Pt-Au-Sn compound PtAu₃Sn₄ in P2/m, #10
functional: PBE
DOS near E_F (about ±0.2 eV): 0.343 states/eV per atom